First-principles data

| Crystal | System | Functional | Remark | Result |
|---|---|---|---|---|
| gaseous BF2(NH3)⁻ | singlet, in loosely held pieces, anion of: amminedifluoroboron | ωB97X-D3(BJ) | - | Hirshfeld charge on the B atom -0.25 e; Hirshfeld charge on each F atom -0.28 e |
| gaseous BBr3(NCMe)⁺ | doublet, cation of: (acetonitrile)tribromoboron | ωB97X-D3(BJ) | - | Hirshfeld charge on the B atom 0.10 e; least positive Hirshfeld charge on one Br atom 0.00 e; most positive Hirshfeld charge on one Br atom 0.19 e; Hirshfeld charge on the acetonitrile ligand 0.52 e; Hirshfeld spin population on the B atom 0.02; lowest Hirshfeld spin population on one Br atom 0.00 |
| gaseous BF3(NH3)⁺ | doublet, in loosely held pieces, cation of: amminetrifluoroboron | ωB97X-D3(BJ) | - | Hirshfeld charge on the B atom 0.47 e; least positive Hirshfeld charge on one F atom -0.13 e; most positive Hirshfeld charge on one F atom -0.11 e; Hirshfeld spin population on the B atom 0.00; Hirshfeld spin population on each F atom 0.00 |
| gaseous B(OiPr)⁺ | doublet, cation of: isopropoxoboron | ωB97X-D3(BJ) | - | Hirshfeld charge on the B atom 0.62 e; Hirshfeld charge on the isopropoxo ligand 0.38 e; Hirshfeld spin population on the B atom 0.99; Hirshfeld spin population on the isopropoxo ligand 0.01 |
| gaseous BF2(OH2)⁻ | singlet, in loosely held pieces, anion of: aquadifluoroboron | ωB97X-D3(BJ) | - | Hirshfeld charge on the B atom -0.18 e; Hirshfeld charge on each F atom -0.28 e |
| gaseous BEt2 | name: diethylboron | ωB97X-D3(BJ) | - | Hirshfeld charge on the B atom 0.11 e; Hirshfeld charge on each ethyl ligand -0.05 e; Hirshfeld spin population on the B atom 0.73; Hirshfeld spin population on each ethyl ligand 0.13 |
| gaseous BCl(AsH3)⁻ | doublet, rearranged, anion of: (arsine)chloroboron | ωB97X-D3(BJ) | - | Hirshfeld charge on the B atom -0.26 e; Hirshfeld charge on the Cl atom -0.31 e; Hirshfeld spin population on the B atom 0.67; Hirshfeld spin population on the Cl atom 0.11 |
| gaseous BCl2(OiPr) | name: dichloro(isopropoxy)borane | ωB97X-D3(BJ) | - | Hirshfeld charge on the B atom 0.20 e; Hirshfeld charge on each Cl atom -0.09 e; Hirshfeld charge on the isopropoxo ligand -0.03 e |
| gaseous B(OMe) | name: methoxoboron | ωB97X-D3(BJ) | - | Hirshfeld charge on the B atom -0.03 e; Hirshfeld charge on the methoxo ligand 0.03 e |
| gaseous BOBr⁻ | doublet, anion of: bromooxoboron | ωB97X-D3(BJ) | - | Hirshfeld charge on the B atom -0.08 e; Hirshfeld charge on the O atom -0.51 e; Hirshfeld charge on the Br atom -0.41 e; Hirshfeld spin population on the B atom 0.65; Hirshfeld spin population on the O atom 0.08; Hirshfeld spin population on the Br atom 0.27 |
| gaseous BMe2(StBu)⁻ | doublet, anion of: (tert-butanethiolato)dimethylborane | ωB97X-D3(BJ) | the ion is at best metastable | Hirshfeld charge on the B atom -0.09 e; Hirshfeld charge on each methyl ligand -0.25 e; Hirshfeld charge on the tert-butanethiolato ligand -0.41 e; Hirshfeld spin population on the B atom 0.52; Hirshfeld spin population on each methyl ligand 0.11; Hirshfeld spin population on the tert-butanethiolato ligand 0.26 |
| gaseous BCl3(NMe3)⁺ | doublet, in loosely held pieces, cation of: trichloro(trimethylamine)boron | ωB97X-D3(BJ) | - | Hirshfeld charge on the B atom 0.17 e; least positive Hirshfeld charge on one Cl atom -0.05 e; most positive Hirshfeld charge on one Cl atom 0.01 e; Hirshfeld spin population on the B atom 0.00; Hirshfeld spin population on each Cl atom 0.00 |